Calculated properties

Within DFT (r2SCAN), Ag8CuNi in Cmmm (+3% biaxial strain in the (001) plane) is found to have a longest Cu–neighbour distance in the first coordination sphere of 2.842 Å and a strain perpendicular to the (001) plane of -4.195 %.
YCuSnSe2S in Cc (+2.4% biaxial strain parallel to (100)) was studied in DFT (r2SCAN), where its longest Cu–neighbour distance in the first coordination sphere equals 2.585 Å and its strain perpendicular to the (100) plane equals -1.053 %.
orthorhombic CZSiS (+1.5% biaxial strain parallel to (001)) was studied in DFT (r2SCAN), where its longest Cu–neighbour distance in the first coordination sphere equals 2.330 Å and its strain perpendicular to the (001) plane equals -0.821 %.
Within DFT (r2SCAN), Cu2GeS3 (copper germanium sulphide) in Imm2 (uniaxial strain ∥ [010]: -1.5%) is found to have a longest Cu–neighbour distance in the first coordination sphere of 2.295 Å and an average lateral strain of 0.428 %.
Sc3NiCu2 in Cmmm (+1.5% biaxial strain in the (001) plane) was studied in DFT (r2SCAN), where its longest Cu–neighbour distance in the first coordination sphere equals 2.836 Å and its strain perpendicular to the (001) plane equals -1.516 %.
Within DFT (r2SCAN), V6Pd2CuAu in Amm2 is found to have a longest Cu–neighbour distance in the first coordination sphere of 3.228 Å.
Within DFT (r2SCAN), Cu2SnTe3 in Imm2 (+1% biaxial strain parallel to (010)) is found to have a longest Cu–neighbour distance in the first coordination sphere of 2.597 Å and a strain perpendicular to the (010) plane of -0.694 %.
Within hybrid DFT (HSE06), CuGeF6 in P-1 (-0.5% biaxial strain parallel to (001)) is found to have a longest Cu–neighbour distance in the first coordination sphere of 1.937 Å.
Cu2GeSTe2 in Imm2 (uniaxial strain ∥ [001]: +1.5%) was studied in DFT (r2SCAN), where its longest Cu–neighbour distance in the first coordination sphere equals 2.266 Å and its average lateral strain equals -0.534 %.
Cu5Ga in Cmmm (-1% biaxial strain in the (001) plane) was studied in DFT (r2SCAN), where its longest Cu–neighbour distance in the first coordination sphere equals 2.593 Å and its strain perpendicular to the (001) plane equals 1.361 %.
Within DFT (r2SCAN), epsilon1-Cu3Ge in Pmmn is found to have a longest Cu–neighbour distance in the first coordination sphere of 2.665 Å.
Within hybrid DFT (HSE06), Ba2CuAgCd2S5 in Cm (+2.25% biaxial strain in the (001) plane) is found to have a longest Cu–neighbour distance in the first coordination sphere of 2.349 Å and a strain perpendicular to the (001) plane of -2.413 %.